First-principles data

Crystal	Symmetry	Case	Functional	Volume [Å³ per atom]
KZr10O2N9	P-3m1	spin polarization neglected	DFT (r2SCAN)	12.6
Ca4N2F	R-3m	-	DFT (r2SCAN)	18.9
CaNd2Ga2O7	Cmc21	-	DFT (r2SCAN)	12.3
Sr3O2F2	R-3m	-	DFT (r2SCAN)	16.8